compound, case, theory, remark, result
clean (0001) facet of Ru, "reaction RuCpEt(CO)2 → Ru(C5H5)Et(CO)* + CO* (RuCpEt(CO)2 = dicarbonyl(cyclopentadienyl)(ethyl)ruthenium) at a full inhibitor layer of (dimethylamino)trimethylsilane (bound by SiMe3(NMe2) → SiC5H14N* + ½ H2; 1.9 per nm²), less one molecule per cell,, 1.57 nm² cell, gas at 10 Pa", transition-state theory on rev-vdW-DF2//r2SCAN+rVV10, "not checked against measurements; the product can fall back, so it assumes a further step that takes 1 s; with estimated vibrations", "log10 of the net rate per site in s⁻¹ at 150 °C, ignoring competing reactions 0.4; log10 of the net rate per site in s⁻¹ at 250 °C, ignoring competing reactions 0.6; log10 of the net rate per site in s⁻¹ at 350 °C, ignoring competing reactions 0.7"
amorphous SiO2 with 4.1 OH per nm², "reaction O-[C5H13O2Si]* + Hf(NMe2)4 → O-Hf(NMe2)3* + [C5H13O2Si]NMe2 (Hf(NMe2)4 = tetrakis(dimethylamido)hafnium) at a full inhibitor layer of trimethoxy(propyl)silane (bound by Si(nPr)(OMe)3 + H* → SiC5H13O2* + CH4O; 2.8 per nm²), less one molecule per cell,, 1.45 nm² cell, gas at 10 Pa", transition-state theory on ωB97M-V//r2SCAN+rVV10, not checked against measurements; an unconfirmed saddle; one patch of a glass that a learned potential made; the slab has a lower form; with estimated vibrations, "log10 of the net rate per site in s⁻¹ at 150 °C, ignoring competing reactions -15.8; log10 of the net rate per site in s⁻¹ at 250 °C, ignoring competing reactions -13.6; log10 of the net rate per site in s⁻¹ at 350 °C, ignoring competing reactions -12.1"
amorphous HfO2 with 6.7 OH per nm², "reaction O-H* + Hf(NMe2)4 → O-Hf(NMe2)3* + HNMe2 (Hf(NMe2)4 = tetrakis(dimethylamido)hafnium) at a full inhibitor layer of ethanol (bound by EtOH + OH* → C2H5O* + H2O; 5.9 per nm²), 1.19 nm² cell, gas at 10 Pa", transition-state theory on ωB97M-V//r2SCAN+rVV10, "not checked against measurements; a lower path may exist; from a constrained structure, not a true saddle; one patch of a glass that a learned potential made; the final products' energy is unknown; with estimated vibrations", "log10 of the net rate per site in s⁻¹ at 150 °C, ignoring competing reactions -41.5; log10 of the net rate per site in s⁻¹ at 250 °C, ignoring competing reactions -34.6; log10 of the net rate per site in s⁻¹ at 350 °C, ignoring competing reactions -29.9"
non-crystalline Al2O3 with 7.2 OH groups per square nanometre and Mo(NMe2)3 grafted onto O by amine elimination between Mo(NMe2)4 and a surface O-H group, "reaction Mo(NMe2)3* + H2 → MoH(NMe2)2* + HNMe2, 1.11 nm² cell, gas at 10 Pa", transition-state theory on r2SCAN+rVV10, not checked against measurements; a spin crossing wasn't calculated; a structure isn't fully relaxed; its electronic state is in doubt; one patch of a glass that a learned potential made; the path was followed in a higher electronic state; the precursor's own reaction is doubtful; the slab has a lower form, "log10 of the net rate per site in s⁻¹ at 150 °C, ignoring competing reactions -4.1; log10 of the net rate per site in s⁻¹ at 250 °C, ignoring competing reactions -2.8; log10 of the net rate per site in s⁻¹ at 350 °C, ignoring competing reactions -1.9; log10 of the net rate per site in s⁻¹ at 450 °C, ignoring competing reactions -1.2"